When the Cd_Au defect (site 1 of 3) in tetragonal Ba-Sr-Au compound Ba₄SrAu₅ [P4/mmm, tetragonal] (20% Cd) is calculated with HSE06 hybrid DFT, the DOS near E_F (about ±0.4 eV) is 0.680 states/eV per atom.
We ran HSE06 hybrid DFT on monoclinic zinc arsenide ZnAs₄ [P2₁/c, monoclinic] and found that its DOS near E_F (about ±0.4 eV) is 0.040 states/eV per atom.
When the neutral V_Sr defect in tetragonal strontium ruthenium cobalt silicide Sr₂RuCoSi₂ [P4̄m2, tetragonal] (24-atom cell) is calculated with HSE06 hybrid DFT, the DOS near E_F (about ±0.4 eV) is 0.375 states/eV per atom.
When NbVAl2 [P4/mmm] is calculated with AM05, the DOS near E_F (about ±0.4 eV) is 0.693 states/eV per atom.